BiYO₃/Sr₀.₅Pb₀.₅ZrO₃ heterojunction, pseudomorphic on Sr₀.₅Pb₀.₅ZrO₃(001); a dielectric-dependent hybrid with spin–orbit coupling (remark: this method failed a lab check: barrier for electrons); electron barrier from the first layer into the second 0.497 eV
Sr (111) deposited on Ta₂C (011̄2); r2SCAN+rVV10; work of separation 1.90 J/m²; work of adhesion (at most twice the metal's surface energy) 0.86 J/m²; contact angle 0 degrees; spacing 2.35 Å
1L-SnS/1L-HfS₂; r2SCAN+rVV10; binding energy 17.06 meV/Å²; spacing 3.268 Å; interface dipole -0.306 eV
largely disordered Al₃Cu deposited on ZrO₂, with 2 O/nm² at the interface; r2SCAN with HSE06 band edges (remark: a learned potential made the glass; doubtful); hole barrier 4.321 eV
Si (100) deposited on La₂SiO₅ (101̄); r2SCAN+rVV10 with HSE06 band edges; valence offset (film less substrate) 3.45 eV; conduction offset (film less substrate) -1.68 eV
HfAl₃ contact to Ge (110); r2SCAN with HSE06 band edges (remark: this method failed its lab check); electron barrier 0.43 eV; hole barrier 0.22 eV
Cr (110)/SiC (110) (F4̄3m); r2SCAN+rVV10 with HSE06 band edges (remark: this method failed a lab check: a barrier's change between two metals on one substrate); electron barrier 0.38 eV; hole barrier 1.85 eV; vs observed: Cr on SiC: Schottky barrier for electrons = 1.2 eV (300 K, n-type, highest reported value)
GdTaO₄ (001) on YScO₃ (100); r2SCAN+rVV10; work of separation 1.80 J/m²; shortest distance across 2.15 Å; interface dipole 0.81 eV
Ir (001) deposited on rock salt-type TaN (001); r2SCAN+rVV10 (remark: this method failed its lab check); contact angle 65 degrees
Ru (0001)/Bi₂Se₃ (0001); r2SCAN+rVV10 with HSE06 band edges (remark: this method failed a lab check: a barrier's change between two metals on one substrate); hole barrier 1.15 eV
Fm-3m NbN(100) on Imm2 SrSi6N8(100); r2SCAN+rVV10; shortest distance across 1.79 Å; interface dipole -2.25 eV
Ag (111) on GeSe (100); r2SCAN+rVV10 (remark: this method failed a lab check: work of separation); work of separation 0.90 J/m²
BaMg₂As₂ (101̄1) on PbSe (100); r2SCAN+rVV10; work of separation 0.80 J/m²; shortest distance across 2.65 Å; interface dipole -0.95 eV
amorphous SiO₂/largely crystalline HfO₂ with a layer of Dy-Zr oxide containing 75% Dy and 25% Zr; r2SCAN with HSE06's opening (remark: a learned potential made the glass; 4f levels left out); calculated slab gap 5.089 eV
Ge in place of Ga or In at the interface of TiN(001) on In0.5Ga0.5As(001), 1.44×10¹⁴ per cm²; r2SCAN (remark: an idealized interface; this method failed its lab check on Si and Ge); energy relative to the main interface site (in place of In, in the interior of In0.5Ga0.5As) 0.41 eV; energy relative to the main interface site (in place of Ga, in the interior of In0.5Ga0.5As) 0.41 eV; energy relative to the main interface site (in place of Ga, in the sixth atomic layer of In0.5Ga0.5As) 0.33 eV; energy relative to the main interface site (in place of In, in the fourth atomic layer of In0.5Ga0.5As) 0.12 eV; energy relative to the main interface site (in place of Ga, in the fourth atomic layer of In0.5Ga0.5As) 0.25 eV; energy relative to the main interface site (in place of Ga, in the second atomic layer of In0.5Ga0.5As) 0.00 eV
GaSb/AlAs₀.₁₂₅Sb₀.₈₇₅ heterojunction, pseudomorphic on InAs(001); HSE06 with spin–orbit coupling; electron barrier from the first layer into the second 0.365 eV; hole barrier from the first layer into the second 0.522 eV; calculated first layer's gap 0.610 eV; calculated second layer's gap 1.497 eV